Simulation summary

BiSbS3 (P-1, No. 2), neutral V_Sb, relative to the pure elements, supercell of 30 atoms by LDA (remark: doubtful: it includes the strain energy of another functional's geometry) -> formation energy 3.0 eV
niobium titanium oxide NbTi3O8 (Cmmm, No. 65), neutral V_O (site 2 of 3), relative to the pure elements, supercell of 24 atoms by PBEsol -> formation energy 5.6 eV